First-principles data

OH-terminated m-ZrO$_{2}$($\bar{1}$11) (4.5 bridging OH nm⁻²), C atom (bonded to 3 H and Al; C-Al 1.99 Å) of intact adsorbed AlMe2(OiPr), θ = 0.75 nm⁻² | r2SCAN ΔSCF on r2SCAN+rVV10 geometries (remark: its lab check passed, but had no case like this; a bond of the surface opens) | C 1s core-level binding energy (CLBE, from the surface's pre-adsorption vacuum level, aligned to one measured peak) 288.06 eV
α-cristobalite SiO$_{2}$ (101) with silanol number α$_{OH}$ = 4.9 nm⁻² (single silanols), C atom (in C8H23OSb2Si2; bonded to 3 H and C) of the adsorbed product of the step O-Sb(OEt)2* + Sb(SiMe3)3 → O-Sb(OEt)(Sb(SiMe3)2)* + SiMe3(OEt) (earlier: Sb(OEt)3 binds at O-H and loses OEt as EtOH), θ = 0.61 nm⁻² | HSE06 ΔSCF on r2SCAN+rVV10 geometries (remark: its lab check passed, but had no case like this; the product may have lower forms; less sure, as electrons probably drifted into a level that the hole pulls down) | C 1s core-level binding energy (CLBE, from the surface's pre-adsorption vacuum level, aligned to one measured peak) 290.26 eV
hydroxylated ($\bar{1}$11) face of monoclinic-phase HfO$_{2}$ bearing 2.3 terminal and 2.3 bridging OH groups per square nanometer, C atom (bonded to 3 H and Al) of intact adsorbed AlMeCl2, θ = 0.76 nm⁻² | PBEsol ΔSCF on r2SCAN+rVV10 geometries (remark: its lab check passed, but had no case like this; a bond of the surface opens) | C 1s core-level binding energy (CLBE, from the surface's pre-adsorption vacuum level, aligned to one measured peak) 287.91 eV
α-Al$_{2}$O$_{3}$ (0001) (hydroxylated, bridging OH: 15.3 nm⁻²), C atom (in C10H14IrO4; bonded to 3 H and C; C-C 1.50 Å; one of 2 alike) of the adsorbed product of the step O-H* + Ir(acac)3 → O-Ir(acac)2* + Hacac, θ = 0.73 nm⁻² | r2SCAN ΔSCF on r2SCAN+rVV10 geometries (remark: its lab check passed, but had no case like this; the product may have lower forms) | C 1s core-level binding energy (CLBE, from the surface's pre-adsorption vacuum level, aligned to one measured peak) 289.45 eV